Computed values

Calculations on Eu5(BO3)3Cl (C2221) with r²SCAN yield a dE_g/dP of -2.6 meV/GPa, a calculated volumetric deformation potential of the energy gap of 0.21 eV, a calculated direct-gap volume deformation potential a$_V$ of 0.19 eV, a volume dependence of the magnetic moment, ∂ln m/∂ln V of 0.01 and a bulk modulus B of 82.2 GPa.
With r²SCAN, we obtain for AgAsS$_2$O$_8$ (R-3) a dE_g/dP of 73.4 meV/GPa, a calculated volumetric deformation potential of the energy gap of -2.99 eV and a bulk modulus B of 40.7 GPa.